* GaAlAsSb (space group R3m): PET-OMat-S (machine-learned potential) bulk modulus B0 52 GPa
* rhombohedral NiAl₃ (space group R3̄m): PET-OMat-S (machine-learned potential) formation energy -0.2 eV/atom [measured: NiAl3 (ε, Pnma): formation enthalpy -150.7 kJ/mol, or -0.3905 eV/atom]
* orthorhombic ordered Hf₀.₅Zr₀.₅O₂ (space group Cmmm), under biaxial strain of +3% in the (001) plane: SCAN calculated E_gap 4.0 eV
* monoclinic K₂Cr₉O₁₉ (space group C2/m): PBE+U formation energy -1.9 eV/atom